{"formula": "bare ruthenium(0001)", "case": "reaction Ru(EtCp)2 → C14H17Ru* + H* (by C-H scission; Ru(EtCp)2 = bis(ethylcyclopentadienyl)ruthenium) at a full inhibitor layer of (dimethylamino)dimethyl(octyl)silane (bound by SiMe2(nOct)(NMe2) → SiC12H28N* + ½ H2; 1.9 per nm²), 1.57 nm² cell, gas at 10 Pa", "xc": "transition-state theory on r²SCAN+rVV10", "remark": "not checked against measurements; assumes that the H is carried off; with estimated vibrations", "log10 of net reaction events per site per second at 150 °C, disregarding competing reactions": -0.1, "log10 of net reaction events per site per second at 250 °C, disregarding competing reactions": -0.4, "log10 of net reaction events per site per second at 350 °C, disregarding competing reactions": -0.5}
{"formula": "bare Cu(111)", "case": "(1,3-cyclohexadiene)(methylcyclopentadienyl)iridium adsorbed on a full inhibitor layer of aniline (bound by aniline → C6H6N* + ½ H2; 5.4 per nm²), 1.48 nm² cell", "xc": "optB88-vdW//r²SCAN+rVV10", "remark": "not checked against measurements", "energy change on adsorption of the intact molecule (negative if bound) [eV]": -0.65}
{"formula": "a-WO₃ surface (4.1 OH nm⁻²) representing the native oxide of tungsten", "case": "reaction C5H13O3Si* + H2 → C5H14O3Si + H* at a full inhibitor layer of trimethoxy(propyl)silane (bound by Si(nPr)(OMe)3 + H* → SiC5H13O2* + CH4O; 2.0 per nm²), 1.46 nm² cell, gas at 10 Pa", "xc": "transition-state theory on ωB97M-V//r²SCAN+rVV10", "remark": "r2SCAN+rVV10 missed its lab check on layers' densities and losses; one patch of a glass that a learned potential made; the adsorbed and transition states count from slightly different forms of the surface; the reference surface relaxed to a lower form", "Arrhenius activation energy Ea with the adsorbed state as initial state, T = 250 °C [eV]": 2.26, "log10(k/s⁻¹) from the adsorbed state at 250 °C": -11.7}
{"formula": "Cu2O(100) with 5.6 bridging OH per nm² (a model of copper's native oxide), carrying the product of O-H* + Mo(NtBu)2(NMe2)2 → O-Mo(NtBu)2(NMe2)* + HNMe2", "case": "reaction Mo(NtBu)2(NMe2)* + H2 → MoH(NtBu)2* + HNMe2, 1.43 nm² cell, gas at 10 Pa", "xc": "transition-state theory on r²SCAN+rVV10", "remark": "not checked against measurements; a higher saddle may lie on the way; an approximate top, which may be no true saddle", "Arrhenius activation energy Ea with the adsorbed state as initial state, T = 250 °C [eV]": 0.75, "log10 of the prefactor of the reaction from the adsorbed state in s⁻¹ at 250 °C": 10.5, "log10(k/s⁻¹) from the adsorbed state at 250 °C": 3.3, "common logarithm of the rate coefficient for the reverse process (per second) at 250 °C": 6.8, "decadic logarithm of the reaction probability per incident molecule at 250 °C": -9.8}
{"formula": "β-Si3N4(0001) with 6.0 OH and 6.0 NH per nm², carrying the product of O-H* + Mo(C6H6)2 → O-Mo(C6H6)(C6H6·H)*", "case": "reaction Mo(C6H6)(C6H6·H)* + H2 → MoH(C6H6)* + C6H6·H2, 1.50 nm² cell", "xc": "HSE06-D3(BJ)//r²SCAN+rVV10", "remark": "not checked against measurements; the slab has a lower form", "reaction energy from the separated reactants to the adsorbed products [eV]": 0.36, "ΔE_rxn (separated reactants → separated products) [eV]": 0.62, "by-product desorption energy [eV]": 0.26}
{"formula": "bare molybdenum(110)", "case": "reaction MoCp2H2 → MoH(C5H5)2* + H* (MoCp2H2 = bis(cyclopentadienyl)dihydridomolybdenum) at a full inhibitor layer of acetic acid (bound by AcOH → C2H3O* + O* + ½ H2; 3.9 per nm²), 1.54 nm² cell", "xc": "r²SCAN+rVV10", "remark": "not checked against measurements; a higher saddle may lie on the way; a spectator ligand has slipped on or left its metal", "Ea from the adsorbed state [eV]": 0.77}
{"formula": "bare tungsten(110)", "case": "MoCl5 adsorbed on a full inhibitor layer of butanethiol (bound by BuSH → C4H9S* + ½ H2; 6.1 per nm²), less one molecule per cell,, 1.48 nm² cell, gas at 10 Pa", "xc": "transition-state theory on r²SCAN+rVV10", "remark": "not checked against measurements; it binds more strongly between the inhibitors; the adsorbed precursor is ionized, so this holds only at about one per cell; the reference layer relaxed to a lower form; with estimated vibrations", "log10 θ_mol,eq (fractional, non-reactive) at 400 °C": 0.0}
{"formula": "amorphous RuO₂ film on Ru(0001) bearing 3.8 OH/nm² (model of the native oxide on Ru)", "case": "MoCl5 adsorbed on a full inhibitor layer of butanethiol (bound by BuSH + OH* → C4H9S* + H2O; 3.8 per nm²), less one molecule per cell,, 1.57 nm² cell, gas at 10 Pa", "xc": "transition-state theory on rev-vdW-DF2//r²SCAN+rVV10", "remark": "not checked against measurements; it binds more strongly between the inhibitors; its electronic state is in doubt; one patch of a glass that a learned potential made; rates may be too high at low temperature; the adsorbed precursor is ionized, so this holds only at about one per cell; the reference layer relaxed to a lower form; with estimated vibrations", "log10 θ_mol,eq (fractional, non-reactive) at 400 °C": -6.4}
{"formula": "clean TiN(100) versus NH₂/NH-terminated amorphous Si₃N₄ (4.3 and 4.3 nm⁻², respectively)", "case": "initial uptake of (ethylcyclopentadienyl)(pyrrolyl)ruthenium with no inhibitor, precursor at 10 Pa", "xc": "transition-state theory on r²SCAN+rVV10 (no better than guessing on published processes)", "remark": "this method missed its lab check on sticking probabilities; first steps on ideal surfaces, not a film's selectivity; one patch of a glass that a learned potential made; the slab has a lower form; this approach missed its lab check on selectivity; uptake on Si3N4 may be too high; uptake on TiN(100) may be too high", "log₁₀ of the uptake selectivity ratio, TiN(100) over Si₃N₄, at 150 °C": 9.8, "log₁₀ of the uptake selectivity ratio, TiN(100) over Si₃N₄, at 250 °C": 8.8, "log₁₀ of the uptake selectivity ratio, TiN(100) over Si₃N₄, at 350 °C": 8.0}
{"formula": "bare rhodium(111)", "case": "reaction C5H14NSi* → CH2* + C4H12NSi* at a full inhibitor layer of (dimethylamino)trimethylsilane (bound by SiMe3(NMe2) → SiC5H14N* + ½ H2; 2.0 per nm²), 0.99 nm² cell", "xc": "r²SCAN+rVV10", "remark": "r2SCAN+rVV10's magnetism here may be an artefact", "Si–C separation at the saddle point for the bond that breaks [angstrom]": 1.92, "TS imaginary frequency (lower bound) [cm⁻¹]": 148, "ΔZPE‡ [eV]": -0.04}
{"formula": "dried amorphous SiO2, with strained, exposed Si and 1.4 free OH per nm²", "case": "reaction Ru(EtCp)2 → RuC14H17* + H* (Ru(EtCp)2 = bis(ethylcyclopentadienyl)ruthenium) at a full inhibitor layer of (dimethylamino)trimethylsilane (bound by SiMe3(NMe2) → SiC3H9* + C2H6N*; 0.7 per nm²), 1.45 nm² cell", "xc": "HSE06-D3(BJ)//r²SCAN+rVV10", "remark": "not checked against measurements; one patch of a glass that a learned potential made; the slab has a lower form", "reaction energy from the separated reactants to the adsorbed products [eV]": -0.38}
{"formula": "adsorbate-free TiN(100) paired with non-crystalline SiO₂ bearing 4.1 OH per square nanometre", "case": "initial uptake of Mo(CO)6 with no inhibitor, precursor at 10 Pa", "xc": "transition-state theory on rev-vdW-DF2//r²SCAN+rVV10 (no better than guessing on published processes)", "remark": "this method missed its lab check on sticking probabilities; first steps on ideal surfaces, not a film's selectivity; one patch of a glass that a learned potential made; the limits are for a further step that takes 1 s or no time; the slab has a lower form; this approach missed its lab check on selectivity; uptake on TiN(100) may be too high", "lower-bound log₁₀ uptake-rate ratio, TiN(100)/SiO₂, at 250 °C": 7.5, "lower-bound log₁₀ uptake-rate ratio, TiN(100)/SiO₂, at 350 °C": 3.9, "upper bound on log10(r_TiN(100)/r_SiO₂) at 250 °C": 9.5, "upper bound on log10(r_TiN(100)/r_SiO₂) at 350 °C": 7.8}